Calculated properties

| Compound | Symmetry | System | Theory | Result |
|---|---|---|---|---|
| Sr6AlMo3O14 | C2, #5 | - | r2SCAN+U and HSE06 | stiffness coefficient c44 66.2 GPa; stiffness coefficient c55 101 GPa; stiffness coefficient c66 68.3 GPa; stiffness coefficient c15 3.2 GPa; stiffness coefficient c25 -2.9 GPa; stiffness coefficient c35 10.6 GPa |
| βI-Li2CoSiO4 | - | - | r2SCAN+U and HSE06 | high-frequency dielectric constant 2.87; ε_ion 3.39; refractive index 1.69; optical anisotropy Δn 0.038; normal-incidence reflectivity from ε_∞ 0.066; α_e 7.51 Å³ per formula unit |
| FeScIrO6 | P-31c, #163 | for T = 300 K | r2SCAN+U | a-axis phonon thermal conductivity κ_ph 5.6 W/(m·K); lattice contribution to the b-axis thermal conductivity 5.6 W/(m·K); κ_L,c 5.0 W/(m·K) |
| Mg4TeSe3 | R3m, #160 | hole-type charge carriers | r2SCAN + spin-orbit coupling | thermoelectric power at 600 K and a carrier density of 1e+18 cm⁻³ 514 μV/K; thermoelectric power at 600 K and a carrier density of 1e+19 cm⁻³ 316 μV/K; thermoelectric power at 600 K and a carrier density of 1e+20 cm⁻³ 124 μV/K; thermoelectric power at 600 K and a carrier density of 1e+21 cm⁻³ 47 μV/K |